Simulation summary

Formula & Symmetry & Case & Method & Theoretical E$_{gap}$ [eV] \\
\hline
NiCoFe$_2$ & #47 & - & HSE06 hybrid DFT & 0.00 \\
Sn$_5$PbTe$_6$ (010) & #12 & film 6.7 angstroms in thickness & HSE06 hybrid DFT & 0.00 \\
barium bismuth oxyborate (110) & #12 & film 9.5 angstroms in thickness & r2SCAN+D3(BJ)-ATM & 2.86 \\
Y$_3$PSe$_2$ & - & film with its surfaces parallel to the (10$\bar{1}$0) planes, thickness ≈ 14 Å, indexed as {211} in the underlying cubic cell & HISS & 0.00 \\